{"compound": "SrCaSn", "space_group": "Pnma", "method": "DD-r2SCANH with spin-orbit coupling", "minimum direct energy gap less the fundamental gap with the dielectric-dependent hybrid DD-r²SCANH [eV]": 0.00}
{"compound": "diantimony trioxide", "space_group": "P21/c, #14", "method": "r2SCAN+rVV10", "net magnetic moment μ [μB per atom]": 0.0}